{"compound": "InGaZnO₄ (amorphous, quench rate = 3 K/ps)", "system": "O atom (bonded to 1 In and 3 Zn; 3.76 Å from the defect) at an O vacancy (charge 0; the missing O was bonded to 1 In, 1 Ga and 2 Zn; nearest metals In at 1.5 Å, Ga at 1.8 Å, Zn at 2.2 Å, Zn at 2.7 Å and Ga at 3.5 Å)", "method": "HSE06 on r2SCAN geometries", "remark": "such values missed their lab check; a learned potential made the glass; includes a lasting rearrangement of the glass; the sign means little, as η is near 1", "¹⁷O quadrupole coupling constant (C_Q) [MHz]": 2.02}
{"compound": "amorphous oxide with a metal composition of In:Ga:Zn = 2:2:1", "system": "O atom (bonded to 1 In and 2 Ga; 3.14 Å from the defect) at interstitial H (charge +1; as a hydroxyl; nearest metals Zn at 2.4 Å, In at 2.4 Å, Zn at 2.6 Å, Ga at 2.7 Å and Zn at 2.9 Å)", "method": "HSE06 on r2SCAN geometries", "remark": "such values missed their lab check; a learned potential made the glass", "¹⁷O quadrupole coupling constant (C_Q) [MHz]": 6.22}
{"compound": "amorphous oxide with a metal composition of In:Ga:Zn = 1:2:1", "system": "O atom (bonded to 2 In and 1 Ga at 1.81 to 2.11 Å) (the higher in coupling of 2 such), quenched structure 2, no defects", "method": "LAK on r2SCAN geometries", "remark": "such values missed their lab check; a learned potential made the glass", "¹⁷O quadrupole coupling constant (C_Q) [MHz]": 5.19}
{"compound": "amorphous indium zinc oxide with an atomic In:Zn ratio of 1:2", "system": "O atom (bonded to 1 In and 2 Zn; 3.74 Å from the defect) at interstitial H (charge -1; as a hydroxyl; nearest metals Zn at 2.5 Å, Zn at 2.5 Å, In at 2.5 Å, Zn at 2.6 Å and Zn at 2.8 Å)", "method": "r²SCAN", "remark": "such values missed their lab check; a learned potential made the glass; metals trap two of the electrons, and in HSE06 such forms are almost never as stable as charge +1", "¹⁷O quadrupole coupling constant (C_Q) [MHz]": 3.47, "EFG tensor asymmetry": 0.66}